Calculated properties

We ran RPBE on the (110) surface plane of GeNi₄Sc (space group Cccm) and found that its adsorption energy of intact N₂ (RPBE) is -1.52 eV.